At the LAK on r²SCAN geometries level, an O atom (bonded to 1 In, 1 Ga and 1 Zn at 1.81 to 2.07 Å) in low-density amorphous InGaZnO4 (4.75 g/cm³) (defect-free quenched configuration #8) (remark: such values missed their lab check; a learned potential made the glass) shows a C_Q (e²qQ/h) of ¹⁷O of 4.63 MHz.